According to r²SCAN+rVV10, scandium-doped AlN, hexagonal BN-like polymorph with planarity enforced, 41.7% cation-site doping (stress-free, one quasi-random Al28Sc20N48 cell) has an a-axis length of 3.465 Å and a c of 4.309 Å.

At the r²SCAN level, Sc-doped wurtzite AlN with Sc on 41.7% of cation sites, confined to alternate (0001) planes (stress-free, Al28Sc20N48 cell) shows an a-axis length of 3.288 Å and a c of 5.123 Å.